Computed values

HSE06 run on MgZnO2 (space group Pmc21), Co on Mg's site, an ordered alloy finished: nearest-neighbor Co-O distance (charge state +1) = 1.86 Å, distance of the Co atom from the lattice site, charge +1 = 0.01 Å, nearest-neighbor Co-O distance (charge state 0) = 1.97 Å, distance of the Co atom from the lattice site, charge 0 = 0.01 Å